| Compound | System | Functional | Remark | Result |
|---|---|---|---|---|
| formation of CoH(CH₃O)(CO)₂(NO) from Co(CO)₂(NO) and CH₃OH by gas-phase oxidative addition | - | ωB97M-V//ωB97X-D3(BJ) | this method missed its lab check on activation energies; spin-contaminated | activation enthalpy at 298 K (from separated reactants, singlet path) 135.1 kJ/mol |
| gas-phase reaction SiH2(NMe2)2 → SiH(NMe2) + HNMe2 | - | ωB97M(2)//PBE0-D3(BJ) | not checked against measurements | activation enthalpy at 298 K (one step) 285.0 kJ/mol |
| gas-phase reaction B(NEt2)3 + H2O → B(NEt2)2(OH) + HNEt2 | - | PBE0-D3(BJ) | not checked against measurements; the barrier from the reactants' complex may be much higher | activation enthalpy at 298 K (one step, from separated reactants) 97.7 kJ/mol; activation entropy at 298 K and 1 bar (one step, from separated reactants) -150 J/(mol K) |
| the gas-phase reaction CH3NCHC(CH2)OH → CH3NCHCCH + H2O | - | ωB97M-V//PBE0-D3(BJ) | this method missed its lab check on main-group barriers | activation enthalpy at 298 K (one step) 336.6 kJ/mol |
| gas-phase reaction RhCp(cod) + NH3 → Rh(NH2)(cod) + CpH | cod: 1,5-cyclooctadiene | r2SCAN-D4//PBE0-D3(BJ) | not checked against measurements; the saddle lies below the separated products; the barrier from the reactants' complex may be much higher | activation enthalpy at 298 K (one step, from separated reactants) 129.7 kJ/mol |
| gas-phase reaction HfCpCl3 + Si(OH)2(OSiH3)2 → Hf(OSi(OH)(OSiH3)2)CpCl2 + HCl | second reactant: a molecular model of a geminal silanol; surface modeled: silica | PW6B95-D3(BJ)//ωB97X-D3(BJ) | not checked against measurements | activation enthalpy at 298 K (from separated reactants, singlet path) -11.7 kJ/mol |
| formation of AlF₂ and HF from AlF₃ and a free H atom via gas-phase abstraction | - | CCSD(T)//ωB97X-D3(BJ) | the same calculation in ωB97M-V missed its lab check on activation energies; the saddle lies below the separated products | activation enthalpy at 298 K (from separated reactants, doublet path) 82.3 kJ/mol |
| reaction of MoOCl₄ with CH₃OH to form MoO(CH₃O)Cl₃ and HCl in the gas phase | - | PBE0-D3(BJ)//ωB97X-D3(BJ) | the same calculation in ωB97M-V missed its lab check on activation energies | activation enthalpy at 298 K (from separated reactants, singlet path) -0.3 kJ/mol |
| gas-phase reaction La(OiPr)3 + H2O → La(OH)(OiPr)2 + iPrOH | - | ωB97M(2)//PBE0-D3(BJ) | not checked against measurements; the saddle lies below the separated products; the reactants first form a complex; the barrier from the reactants' complex may be much higher | activation enthalpy at 298 K (one step, from separated reactants) -64.2 kJ/mol |
| gas-phase reaction MoO2Br2 + SiH3OH → MoO(OSiH3)(OH)Br2 | second reactant: a molecular model of a lone silanol, in its smallest model; surface modeled: silica | CCSD(T)//ωB97X-D3(BJ) | not checked against measurements; its basis overbinds saddles with such heavy atoms, so the barrier is probably too low | activation enthalpy at 298 K (from separated reactants, singlet path) 69.0 kJ/mol |
| gas-phase reaction SiF2I2 → SiF2 + I2 | - | r2SCAN-D4//PBE0-D3(BJ) | the same calculation in ωB97M-V missed its lab check on main-group barriers; the program warned about an electronic state | activation enthalpy at 298 K (one step) 313.3 kJ/mol |
| gas-phase reaction Mo(MeCp)(CO)(NO) + Si(NH2)4 → MoH(NHSi(NH2)3)(MeCp)(CO)(NO) | second reactant: a molecular model of an amino group; surface modeled: silicon nitride | PW6B95-D3(BJ)//ωB97X-D3(BJ) | not checked against measurements | activation enthalpy at 298 K (from separated reactants, singlet path) -5.2 kJ/mol |
| gas-phase reaction SbH2Et → SbH + C2H6 | - | ωB97M(2)//PBE0-D3(BJ) | not checked against measurements; the products need a change of spin | activation enthalpy at 298 K (one step) 180.0 kJ/mol |
| gas-phase reaction GaH2(SiMe3) → GaH + SiHMe3 | - | PBE0-D3(BJ) | not checked against measurements | activation enthalpy at 298 K (one step) 131.4 kJ/mol; activation entropy at 298 K and 1 bar (one step) -19 J/(mol K) |
| reaction of SiCl₄ with CH₃OH to form SiCl₃OCH₃ and HCl in the gas phase | - | PW6B95-D3(BJ)//ωB97X-D3(BJ) | the same calculation in ωB97M-V missed its lab check on activation energies | activation enthalpy at 298 K (from separated reactants, singlet path) 66.8 kJ/mol |
| formation of RuH(OH)(CO)₄ from Ru(CO)₄ and H₂O by gas-phase oxidative addition | - | PBE0-D3(BJ)//ωB97X-D3(BJ) | the same calculation in ωB97M-V missed its lab check on activation energies | activation enthalpy at 298 K (from separated reactants, singlet path) 84.3 kJ/mol |